When the C_O defect in bixbyite indium oxide (space group Ia-3) (charge +3, spin 1/2, about C1 symmetry, nucleus: In with 3 O at 2.01 to 2.32 Å and 1 C at 2.12 Å, with the most spin) is calculated with PBEsol on HSE06 geometries (remark: this charge is never the stable one), the e²Qq/h of ¹¹⁵In is 357 MHz and the net spin within the atom's Voronoi cell is 0.161 electrons.

We ran PBEsol on HSE06 geometries on Mg on Zn's site next to W on In's site in InGaZnO4 (space group P2/m) (Ga and Zn ordered in rows, charge +2, spin 1/2, on the In site with 6 O at a mean 2.19 Å, about C1 symmetry, nucleus: In with 6 O at 2.13 to 2.29 Å, 3.35 Å from the atom with the most spin, mean of 2 alike) (remark: sensitive to the k-mesh) and found that its e²Qq/h of ¹¹⁵In is 158 MHz and its net spin within the atom's Voronoi cell is 0.025 electrons.